1. Pt₅SSe₅Te₄ in P3m1, #156: optB88-vdW DOS within ~0.4 eV of E_F 0.323 states/eV per atom
2. Os₂YSi₂ in I4/mmm, #139, neutral interstitial Os (Osᵢ), 25-atom cell: r2SCAN meta-GGA DOS within ~0.4 eV of E_F 0.494 states/eV per atom
3. Pt3In8Ga in Pm-3m, (111) surface, 7.4 Å film: r2SCAN meta-GGA E_surf 0.7 J/m2
4. FeNb₂Ta₃ in Cmmm, #65: r2SCAN+rVV10 magnetic moment 0.1 Bohr magnetons per atom
5. Fe5Co4 in I4/mmm: r2SCAN meta-GGA bulk modulus 195 GPa
6. PdFeOTe in P4/nmm, (101) surface, 3.5 Å film: PBEsol+SOC (remark: doubtful: the cells may differ in a second way, such as a distortion that only some of them made, so their differences needn't come from the stated change) WF 4.8 eV
7. Au₈Ca₃Si₃ in P-1, #2, substitutional Cu on the Au site (Cu_Au) (site 4 of 4), 1 in 16: DFT (PBEsol) ΔE_sub 0.3 eV
8. Pd7BiTe2 in I4/mmm: r2SCAN+SOC DOS within ~0.2 eV of E_F 0.452 states/eV per atom
9. WMoP₂O₈F₂ in P-1, #2: WC (remark: doubtful: it includes the strain energy of another functional's geometry) E_f -2.1 eV atom⁻¹
10. CaSrSi₄ (100) surface in I-4m2, #119, 4.3 Å film: r2SCAN+SOC calculated bandgap energy 0.0 eV
11. Cu₂Ni₃Co₂ (100) surface in I4mm, #107, 3.7 Å film: PET-OMat-S (machine-learned potential) E_surf 2.3 J/m2
12. Hg₂CdS₂Se in C2, #5: DD-r2SCANH calculated largest spacing between adjacent energy levels near the Fermi level 1.943 eV, calculated highest occupied to lowest unoccupied eigenvalue gap 1.943 eV
13. Mg₃Si₂, (100) thin film, about 8 Å thick, with In for the outermost Mg: r2SCAN meta-GGA WF 3.9 eV
14. Sc₅AsTe₅ (100) surface in C2/m, #12, 12.0 Å film: HSE06 hybrid DFT DOS within ~0.2 eV of E_F 0.512 states/eV per atom
15. Sn₄NiPd (010) surface in P2₁/c, #14, 3.5 Å film: HSE03 calculated bandgap energy 0.0 eV
16. NbSe₂ in P-6m2, #187, substitutional Pb on the Nb site (Pb_Nb) (site 3 of 3), 1 in 12: SOGGA (remark: doubtful: it includes the strain energy of another functional's geometry) ΔE_sub 4.0 eV
17. Ti5Ta3C4 in Cm, B substituting for C (next to 2 Ta and 4 Ti), 1 in 8: MS1 DOS within ~0.4 eV of E_F 0.570 states/eV per atom
18. Co₂FeGe₂ in Pmma, #51: AM05+SOC magnetic moment 0.5 Bohr magnetons per atom
19. Sc3CoIn in P63/mmc: r2SCAN meta-GGA DOS within ~0.2 eV of E_F 0.883 states/eV per atom
20. Co₄La₂Ge₃P in P4mm, #99: DFT (PBEsol) DOS within ~0.4 eV of E_F 0.783 states/eV per atom, spin polarisation near the Fermi level 8.39 %, largest single-site spin moment (m_max) 0.570 Bohr magnetons
21. trigonal V₂ErK₃O₈: DFT (PBEsol) calculated largest spacing between adjacent energy levels near the Fermi level 1.708 eV, calculated highest occupied to lowest unoccupied eigenvalue gap 0.622 eV
22. Sb₄Se₃Te₃ in Cm, #8: PET-OMAD-S (machine-learned potential) (remark: doubtful: it includes the strain energy of another functional's geometry) E_f -0.2 eV atom⁻¹
23. MnP-type IrSi (110) surface, 8.4 Å film: HSE06 hybrid DFT (remark: doubtful: it includes the strain energy of another functional's geometry) E_surf 2.3 J/m2
24. Si₇CGe₆ in R3, #146, neutral O interstitial defect (Oᵢ), 28-atom cell: r2SCAN0 (remark: doubtful) calculated largest spacing between adjacent energy levels near the Fermi level 1.920 eV
25. Ga₅As₂Sb₃ in Cm, #8: DFT (PBEsol) volume per atom 26 Å^3/atom
26. HfSc₂B₆ in P6/mmm, #191: r2SCAN meta-GGA cell length a 5.439 Å, unit cell dimension c 3.505 Å
27. Al₂Ga₃As₃Sb₂ (010) surface in Cm, #8, 8.3 Å film: HISS+SOC ionization potential 5.5 eV
28. Ga₃InP₂As₂ in P-4m2, #115, neutral H interstitial defect (Hᵢ), 32-atom cell, from the pure elements: MS0 (remark: doubtful: it includes the strain energy of another functional's geometry) defect formation energy 1.8 eV
29. roquesite (InCuS₂), substitutional Pd on the In site (Pd_In), 1 in 8: PBEsol+DMFT largest screened d-shell local moment in the paramagnetic phase 0.069 Bohr magnetons, largest instantaneous d-shell moment m_inst 0.621 Bohr magnetons
30. Ba₆NO₃F₂ in C2/m, #12, neutral O monovacancy (V_O) (site 1 of 2), 36-atom cell: r2SCAN+D4 DOS within ~0.4 eV of E_F 0.259 states/eV per atom
31. MnP-type ZrTe in Pnma, (110) surface, 10.0 Å film: HSE06 hybrid DFT WF 3.8 eV
32. PtTl₂Cl₄Br₂ in I4/mmm, #139, substitutional Bi on the Pt site (Bi_Pt), 1 in 4: r2SCAN+rVV10 (remark: doubtful: it includes the strain energy of another functional's geometry) ΔE_sub -0.6 eV